With r²SCAN, we obtain for Mg4CuPt23Ga4 (space group I4/mmm) a near-Fermi-level density of states (DOS, window half-width ≈ 0.4 eV) of 0.631 states/eV per atom. Calculations on the (010) Ga2Al2NP3 surface (space group Cm) (t_film = 3.7 Å) with HSE06 yield a surface energy per unit area of 0.6 J/m^2. With PBEsol, we obtain for the (100) Ir4Pt5 surface (space group I4/mmm) (t_film = 12.4 Å) a computed energy band gap of 0.0 eV. With r²SCAN, we obtain for the (110) TiV3 surface (space group Cmcm) (t_film = 9.9 Å) a work function of 3.4 eV.